First-principles data

ZnIn$_{2}$TeSe$_{3}$ (P1, triclinic) by r²SCAN+rVV10 -> mean on site force constant (Zn) 90 N/m, mean on site force constant (In) 135 N/m, mean on site force constant (Te) 115 N/m, mean on site force constant (Se) 116 N/m